First-principles data

| crystal | symmetry | system | theory | remark | result |
|---|---|---|---|---|---|
| half-Heusler hafnium nickel tin(331) surface | - | without spin polarization | r²SCAN | may be polar | surface energy 2.2 J/m² |
| Ba3Sc2Cu6In2O5 | Pmm2 | - | PBEsol | - | bulk modulus B 78 GPa |
| Zn7Be24GeTe32 | Cm | - | r²SCANh | - | E_form -0.5 eV per atom |
| CdSc4Hf(AsO4)6 | Imm2 | - | evGW0 | - | calculated bandgap energy 6.5 eV |
| CdRh2Se4 | Fd-3m | - | r²SCAN+rVV10 | - | E_form -0.6 eV per atom |
| Nd2Ru2Al2B | I4/mmm | - | r²SCAN | - | elastic shear modulus 70 GPa; tensile modulus 171 GPa |
| CaBAsO5 | P31 | - | r²SCAN | - | r2SCAN electronic dielectric constant 3.00 |
| Mg2InAsTe2 | P63mc | - | r²SCAN+rVV10 | - | net magnetization 0.0 μB per atom |